Calculated properties

Formula; Symmetry; Theory; Result
monoclinic Ta2Lu2O7Cl2; C2/m; r2SCAN shifted to the HSE06 gap; "long-wavelength refractive index 2.08; optical dielectric constant 4.32; refractive index at a wavelength of 589 nm 2.12; Δn (long-wavelength limit) 0.030; birefringence Δn at 589 nm 0.035; Abbe's number 37"
orthorhombic Fe4Sc3Si4; Immm; r2SCAN; "partial DOS of Sc 3d states at EF per eV and Sc atom 0.69; partial DOS of Fe 3d states at EF per eV and Fe atom 0.87; partial DOS of Si 3p states at EF per eV and Si atom 0.16"
triclinic V3BaO8; P-1; r2SCAN+U; "n(Ba 5p) per atom summed over filled states 5.9; barycentre of the filled part of the Ba 5p band referenced to the valence band edge Ev -11.55 eV; n(V 3d) per atom summed over filled states 2.9; barycentre of the filled part of the V 3d band referenced to the valence band edge Ev -4.06 eV; n(O 2p) per atom summed over filled states 4.8; barycentre of the filled part of the O 2p band referenced to the valence band edge Ev -3.22 eV"
trigonal Pt2Pd7; P-31m; r2SCAN; "mean Pd Bader volume 14.6 Å³; mean Pt Bader volume 16.4 Å³"